Simulation summary

r²SCAN run on Ca4PtAgAu2 in R-3m finished: plasma frequency = 5.40 eV, rms Fermi velocity = 6.28 ×10⁵ m/s, resistivity times mean free path = 11.7 ×10⁻¹⁶ Ω m², lowest plasma frequency = 5.33 eV, highest plasma frequency = 5.44 eV, resistivity times mean free path along best axis = 11.6 ×10⁻¹⁶ Ω m²
r²SCAN+rVV10 run on AcPdSb in P6_3/mmc finished: plasma frequency = 1.33 eV, rms Fermi velocity = 3.90 ×10⁵ m/s, resistivity times mean free path = 127 ×10⁻¹⁶ Ω m², lowest plasma frequency = 0.70 eV, highest plasma frequency = 1.55 eV, resistivity times mean free path along best axis = 97.4 ×10⁻¹⁶ Ω m²
r²SCAN+rVV10 run on La6As2PTe3 in C2/m finished: plasma frequency = 3.03 eV, rms Fermi velocity = 4.99 ×10⁵ m/s, resistivity times mean free path = 28.1 ×10⁻¹⁶ Ω m², lowest plasma frequency = 2.62 eV, highest plasma frequency = 3.34 eV, resistivity times mean free path along best axis = 23.9 ×10⁻¹⁶ Ω m²
r²SCAN run on Sc3MnRh4 in R-3m finished: plasma frequency = 4.24 eV, rms Fermi velocity = 6.78 ×10⁵ m/s, resistivity times mean free path = 19.7 ×10⁻¹⁶ Ω m², lowest plasma frequency = 4.17 eV, highest plasma frequency = 4.27 eV, resistivity times mean free path along best axis = 19.4 ×10⁻¹⁶ Ω m²
r²SCAN run on Li8HgAl2 in R-3m finished: plasma frequency = 5.55 eV, rms Fermi velocity = 7.44 ×10⁵ m/s, resistivity times mean free path = 12.4 ×10⁻¹⁶ Ω m², lowest plasma frequency = 5.27 eV, highest plasma frequency = 5.68 eV, resistivity times mean free path along best axis = 11.9 ×10⁻¹⁶ Ω m²
r²SCAN run on Co2FeGe in P4/mmm finished: plasma frequency = 5.58 eV, rms Fermi velocity = 7.85 ×10⁵ m/s, resistivity times mean free path = 13.8 ×10⁻¹⁶ Ω m², lowest plasma frequency = 5.50 eV, highest plasma frequency = 5.62 eV, resistivity times mean free path along best axis = 13.3 ×10⁻¹⁶ Ω m²
r²SCAN run on CaLaPt8B2 in P6/mmm finished: plasma frequency = 3.85 eV, rms Fermi velocity = 5.43 ×10⁵ m/s, resistivity times mean free path = 20.2 ×10⁻¹⁶ Ω m², lowest plasma frequency = 2.99 eV, highest plasma frequency = 5.16 eV, resistivity times mean free path along best axis = 12.2 ×10⁻¹⁶ Ω m²
r²SCAN run on Ti8InBi2 in C2/m finished: plasma frequency = 1.14 eV, rms Fermi velocity = 1.42 ×10⁵ m/s, resistivity times mean free path = 69.0 ×10⁻¹⁶ Ω m², lowest plasma frequency = 0.53 eV, highest plasma frequency = 1.52 eV, resistivity times mean free path along best axis = 50.7 ×10⁻¹⁶ Ω m²
r²SCAN run on Au5Zn4Sn in P4/mmm finished: plasma frequency = 7.16 eV, rms Fermi velocity = 11.4 ×10⁵ m/s, resistivity times mean free path = 11.8 ×10⁻¹⁶ Ω m², lowest plasma frequency = 6.70 eV, highest plasma frequency = 7.38 eV, resistivity times mean free path along best axis = 11.4 ×10⁻¹⁶ Ω m²
r²SCAN run on SrY3Co in Pm-3m finished: plasma frequency = 2.15 eV, rms Fermi velocity = 2.45 ×10⁵ m/s, resistivity times mean free path = 26.9 ×10⁻¹⁶ Ω m²
r²SCAN run on LaPtAl6 in P4/mmm finished: plasma frequency = 4.22 eV, rms Fermi velocity = 7.99 ×10⁵ m/s, resistivity times mean free path = 23.4 ×10⁻¹⁶ Ω m², lowest plasma frequency = 3.65 eV, highest plasma frequency = 4.47 eV, resistivity times mean free path along best axis = 21.7 ×10⁻¹⁶ Ω m²
r²SCAN run on ThFe4Al8 in I4/mmm finished: plasma frequency = 2.59 eV, rms Fermi velocity = 2.78 ×10⁵ m/s, resistivity times mean free path = 22.0 ×10⁻¹⁶ Ω m², lowest plasma frequency = 2.35 eV, highest plasma frequency = 3.01 eV, resistivity times mean free path along best axis = 16.6 ×10⁻¹⁶ Ω m²
r²SCAN run on Zr6CrSb2 in P-62m finished: plasma frequency = 2.18 eV, rms Fermi velocity = 2.33 ×10⁵ m/s, resistivity times mean free path = 25.9 ×10⁻¹⁶ Ω m², lowest plasma frequency = 1.41 eV, highest plasma frequency = 3.20 eV, resistivity times mean free path along best axis = 12.5 ×10⁻¹⁶ Ω m²
r²SCAN run on MnPd5S in P4/mmm finished: plasma frequency = 3.07 eV, rms Fermi velocity = 3.72 ×10⁵ m/s, resistivity times mean free path = 22.9 ×10⁻¹⁶ Ω m², lowest plasma frequency = 2.83 eV, highest plasma frequency = 3.49 eV, resistivity times mean free path along best axis = 22.7 ×10⁻¹⁶ Ω m²
r²SCAN+U run on Sr3Fe2ZrO9 in P-3m1 finished: plasma frequency = 1.43 eV, rms Fermi velocity = 4.01 ×10⁵ m/s, resistivity times mean free path = 106 ×10⁻¹⁶ Ω m², lowest plasma frequency = 1.32 eV, highest plasma frequency = 1.48 eV, resistivity times mean free path along best axis = 99.0 ×10⁻¹⁶ Ω m²
r²SCAN+rVV10 run on InZr2S4 in P2/m finished: plasma frequency = 2.85 eV, rms Fermi velocity = 4.71 ×10⁵ m/s, resistivity times mean free path = 29.4 ×10⁻¹⁶ Ω m², lowest plasma frequency = 1.47 eV, highest plasma frequency = 3.57 eV, resistivity times mean free path along best axis = 19.2 ×10⁻¹⁶ Ω m²
r²SCAN run on ScMg2Ru in Immm finished: plasma frequency = 3.89 eV, rms Fermi velocity = 5.34 ×10⁵ m/s, resistivity times mean free path = 18.3 ×10⁻¹⁶ Ω m², lowest plasma frequency = 2.89 eV, highest plasma frequency = 4.52 eV, resistivity times mean free path along best axis = 15.4 ×10⁻¹⁶ Ω m²
r²SCAN run on La2Ni4GeP3 in P-4m2 finished: plasma frequency = 3.73 eV, rms Fermi velocity = 3.99 ×10⁵ m/s, resistivity times mean free path = 15.0 ×10⁻¹⁶ Ω m², lowest plasma frequency = 2.69 eV, highest plasma frequency = 4.15 eV, resistivity times mean free path along best axis = 12.3 ×10⁻¹⁶ Ω m²
r²SCAN run on NiIr5 in Cm finished: plasma frequency = 4.32 eV, rms Fermi velocity = 2.97 ×10⁵ m/s, resistivity times mean free path = 8.96 ×10⁻¹⁶ Ω m², lowest plasma frequency = 3.17 eV, highest plasma frequency = 5.87 eV, resistivity times mean free path along best axis = 5.62 ×10⁻¹⁶ Ω m²
r²SCAN run on SrMg8Ag4 in I4/mmm finished: plasma frequency = 5.13 eV, rms Fermi velocity = 6.65 ×10⁵ m/s, resistivity times mean free path = 14.0 ×10⁻¹⁶ Ω m², lowest plasma frequency = 5.10 eV, highest plasma frequency = 5.15 eV, resistivity times mean free path along best axis = 13.8 ×10⁻¹⁶ Ω m²
r²SCAN run on CaPd2Ag3 in P6/mmm finished: plasma frequency = 5.49 eV, rms Fermi velocity = 8.94 ×10⁵ m/s, resistivity times mean free path = 15.2 ×10⁻¹⁶ Ω m², lowest plasma frequency = 5.43 eV, highest plasma frequency = 5.62 eV, resistivity times mean free path along best axis = 14.1 ×10⁻¹⁶ Ω m²
r²SCAN run on SrRh2SnSb in P4/nmm finished: plasma frequency = 3.89 eV, rms Fermi velocity = 5.07 ×10⁵ m/s, resistivity times mean free path = 17.8 ×10⁻¹⁶ Ω m², lowest plasma frequency = 2.74 eV, highest plasma frequency = 4.35 eV, resistivity times mean free path along best axis = 14.3 ×10⁻¹⁶ Ω m²
r²SCAN run on Zr2Ta3Fe in P63/mmc finished: plasma frequency = 3.16 eV, rms Fermi velocity = 3.09 ×10⁵ m/s, resistivity times mean free path = 16.9 ×10⁻¹⁶ Ω m², lowest plasma frequency = 3.08 eV, highest plasma frequency = 3.19 eV, resistivity times mean free path along best axis = 16.3 ×10⁻¹⁶ Ω m²
r²SCAN run on NbW4Mo5 in P4/mmm finished: plasma frequency = 6.69 eV, rms Fermi velocity = 7.67 ×10⁵ m/s, resistivity times mean free path = 8.84 ×10⁻¹⁶ Ω m², lowest plasma frequency = 6.13 eV, highest plasma frequency = 6.95 eV, resistivity times mean free path along best axis = 8.33 ×10⁻¹⁶ Ω m²
r²SCAN run on Ag3Te2 in Ibam finished: plasma frequency = 3.42 eV, rms Fermi velocity = 5.06 ×10⁵ m/s, resistivity times mean free path = 23.9 ×10⁻¹⁶ Ω m², lowest plasma frequency = 1.78 eV, highest plasma frequency = 4.54 eV, resistivity times mean free path along best axis = 14.4 ×10⁻¹⁶ Ω m²
r²SCAN run on Tl2BiW3O12 in R-3m finished: plasma frequency = 0.75 eV, rms Fermi velocity = 1.40 ×10⁵ m/s, resistivity times mean free path = 135 ×10⁻¹⁶ Ω m², lowest plasma frequency = 0.64 eV, highest plasma frequency = 0.80 eV, resistivity times mean free path along best axis = 121 ×10⁻¹⁶ Ω m²
r²SCAN run on BaNiAuGa2 in P4/nmm finished: plasma frequency = 4.39 eV, rms Fermi velocity = 5.43 ×10⁵ m/s, resistivity times mean free path = 14.6 ×10⁻¹⁶ Ω m², lowest plasma frequency = 2.87 eV, highest plasma frequency = 4.97 eV, resistivity times mean free path along best axis = 11.4 ×10⁻¹⁶ Ω m²
r²SCAN run on Ti5VC3 in C2/m finished: plasma frequency = 3.04 eV, rms Fermi velocity = 2.79 ×10⁵ m/s, resistivity times mean free path = 15.8 ×10⁻¹⁶ Ω m², lowest plasma frequency = 2.76 eV, highest plasma frequency = 3.38 eV, resistivity times mean free path along best axis = 12.3 ×10⁻¹⁶ Ω m²
r²SCAN run on VIr4Ga3 in I4/mmm finished: plasma frequency = 2.75 eV, rms Fermi velocity = 4.37 ×10⁵ m/s, resistivity times mean free path = 33.1 ×10⁻¹⁶ Ω m², lowest plasma frequency = 2.33 eV, highest plasma frequency = 2.93 eV, resistivity times mean free path along best axis = 28.7 ×10⁻¹⁶ Ω m²
r²SCAN run on Sr2InSi2 in Cmmm finished: plasma frequency = 4.25 eV, rms Fermi velocity = 6.94 ×10⁵ m/s, resistivity times mean free path = 19.7 ×10⁻¹⁶ Ω m², lowest plasma frequency = 3.92 eV, highest plasma frequency = 4.74 eV, resistivity times mean free path along best axis = 16.8 ×10⁻¹⁶ Ω m²
r²SCAN run on Pd3PtGe4 in Pm finished: plasma frequency = 4.86 eV, rms Fermi velocity = 7.58 ×10⁵ m/s, resistivity times mean free path = 16.5 ×10⁻¹⁶ Ω m², lowest plasma frequency = 4.32 eV, highest plasma frequency = 5.11 eV, resistivity times mean free path along best axis = 14.5 ×10⁻¹⁶ Ω m²
r²SCAN run on Y5Pd2 in C2/c finished: plasma frequency = 1.78 eV, rms Fermi velocity = 1.69 ×10⁵ m/s, resistivity times mean free path = 28.0 ×10⁻¹⁶ Ω m², lowest plasma frequency = 1.64 eV, highest plasma frequency = 1.94 eV, resistivity times mean free path along best axis = 24.4 ×10⁻¹⁶ Ω m²